According to DD-r2SCAN, a vacancy on the N sublattice (VN) in hexagonal GaN (net magnetization 0 μB (q = +1), 1 μB (q = 0)) (remark: such barriers missed their lab check, and real ones can be far lower) has a hole capture barrier E$_{b}$ (classical, CCD, initial charge state q = 0) of 2.26 eV.

At the HISS level, Co on Hf's site in HfZrO4 in Pc (net spin 4 μB at charge +1 and 5 μB at charge 0, in a metastable form at charge +1) (remark: the same atoms are lower as another defect; may be a broken-symmetry spin state; the carrier changes its orbital on the way; the host also self-traps holes; from an extrapolated curve; such barriers missed their lab check, and real ones can be far lower) shows a hole capture barrier E$_{b}$ (classical, CCD, initial charge state q = 0) of 0.04 eV.

At the HSE06 level, Fe on the Ga site (FeGa) in monoclinic Ga$_{2}$O$_{3}$ (Ga site with O coordination number 6 and average bond distance 2.00 Å, supercell moment 4 μB for charge +1, 5 μB for charge 0) (remark: the spin is unsure; the host also self-traps holes; from an extrapolated curve; such barriers missed their lab check, and real ones can be far lower) shows a hole capture barrier E$_{b}$ (classical, CCD, initial charge state q = 0) of 0.03 eV and a Marcus hole-capture barrier, q = 0 of 0.04 eV.

According to HSE06, interstitial H (H$_{\mathrm{i}}$) in diamond-cubic Ge (net magnetization 0 μB (q = +1), 1 μB (q = 0)) (remark: one charge is never the lowest (negative U); such barriers missed their lab check, and real ones can be far lower) has a hole capture barrier E$_{b}$ (classical, CCD, initial charge state q = 0) of 2.21 eV.

At the DD-r2SCAN level, In on the Hf site neighboring a vacancy on the O sublattice (InHf–VO) in m-HfO$_{2}$ (O site with Hf coordination number 3 and average bond distance 2.08 Å, supercell moment 1 μB for charge +2, 0 μB for charge +1) (remark: the host also self-traps holes; from an extrapolated curve; such barriers missed their lab check, and real ones can be far lower) shows a hole capture barrier E$_{b}$ (classical, CCD, initial charge state q = +1) of 0.06 eV and a Marcus hole-capture barrier, q = +1 of 0.07 eV.

According to DD-r2SCAN, interstitial N (N$_{\mathrm{i}}$) in alpha-quartz SiO$_{2}$ (N↑ − N↓ equivalent to 1 μB at q = -2 and 0 μB at q = -3, higher-lying local minimum at q = -3) (remark: one charge is never the lowest (negative U); an unsure charge correction; one vibration describes it poorly; such barriers missed their lab check, and real ones can be far lower) has a classical electron capture barrier at charge -2 from the configuration coordinate diagram of 0.04 eV and a non-radiative electron-capture barrier by Marcus theory, starting from charge state -2 of 0.02 eV.

According to DD-r2SCAN, N on the Si site (NSi) in β-Si$_{3}$N$_{4}$ (net magnetization 1 μB (q = -2), 0 μB (q = -3)) (remark: from an extrapolated curve; such barriers missed their lab check, and real ones can be far lower) has a hole capture barrier E$_{b}$ (classical, CCD, initial charge state q = -3) of 1.76 eV.

According to HSE06, S on the O site (SO) in InGaZnO$_{4}$ in P2/m (with an ordered cation distribution, O site with local environment 1 Ga + 3 In, mean neighbour distance 2.15 Å, net spin moment 0 μB when the charge is +6 and 1 μB when it is +5, in a metastable geometry when it is +6) (remark: it has rearranged away from the named sites; the same atoms are lower as another defect; one charge is never the lowest (negative U); an unsure charge correction; the carrier changes its orbital on the way; such barriers missed their lab check, and real ones can be far lower) has a hole capture barrier E$_{b}$ (classical, CCD, initial charge state q = +5) of 0.12 eV.